Simulation summary

* Ba6As2N (P21/c): r²SCAN+rVV10 electron population outside the atomic regions per formula unit 0.10